{"compound": "(10-14)-oriented In6SnBr8 surface", "space_group": "R-3", "method": "r2SCAN+rVV10", "surface energy per unit area [J/m^2]": 0.2}
{"compound": "(100)-oriented A15 Mo3Si surface", "space_group": "Pm-3n", "method": "RPBE", "DFT (RPBE) adsorption energy for O* [eV]": -1.29, "DFT (RPBE) adsorption energy for C* [eV]": 1.72, "RPBE adsorption energy difference E_ads(C) − E_ads(O) [eV]": 3.01}
{"compound": "forsterite (Mg2SiO4)", "method": "GGA-PBEsol", "computed band gap [eV]": 4.7, "measured": "band gap 8.7 eV (forsterite, 300 K, normal-incidence specular reflectance)"}
{"compound": "(210)-oriented NbPdGe surface", "space_group": "Pnma", "method": "r²SCAN", "Ead of H using r²SCAN [eV]": -0.67, "Ead of S using r²SCAN [eV]": -1.825, "difference in adsorption energies (H minus S) at the r²SCAN level [eV]": 1.15}
{"compound": "NdPd3Si2", "space_group": "C2/m", "method": "r²SCAN", "elongation ratio of the Wulff shape": 1.05, "ECS flatness": 1.01, "fraction of the Wulff shape covered by the predominant {hkl} family [%]": 33.4, "⟨γ⟩_Wulff [J/m^2]": 1.40, "formation energy of a 5 nm nanoparticle [eV/atom]": -0.716, "sphericity of the Wulff shape": 0.94}
{"compound": "Pd5Al6", "space_group": "P-3m1", "method": "r²SCAN", "compression modulus [GPa]": 153}
{"compound": "RhSb2", "space_group": "P2_1/c", "method": "r2SCAN+rVV10", "rigidity modulus [GPa]": 70, "elastic modulus (E) [GPa]": 175}
{"compound": "hexagonal FeGe", "space_group": "P6/mmm", "system": "(0001) surface", "method": "r²SCAN", "workfunction [eV]": 5.0}